Simulation summary

With HISS, we obtain for cubic Al1 Pt1 Ru1 Zn1 (space group F-43m, #216) a lowest zone-centre optic mode frequency (negative when imaginary) of 188.8 cm-1.

With r2SCAN+D3(BJ), we obtain for Ta3NbSe8 (space group R-3m) a lowest zone-centre optic mode frequency (negative when imaginary) of 82.80 cm-1.

Calculations on tetragonal Au5 Ga1 Sb1 (space group P4/mmm, #123) with MACE-MPA-0 (machine-learned potential) yield a lowest zone-centre optic mode frequency (negative when imaginary) of 21.17 cm-1.

Calculations on rhombohedral Bi1 Ge2 Sb1 Se5 (space group R3m, #160) with rVV10 yield an elastic stiffness coefficient c44 of 7.89 GPa and a Poisson's ratio ν_H in the Hill approximation of 0.330.